First-principles data

crystal	space group	case	theory	mean electron mass [m_e]
cubic double perovskite ScPb2TaO6	-	at 12 GPa	DFT (r2SCAN)	0.28
InSeO3F	P-1	-	DFT-PBEsol	0.71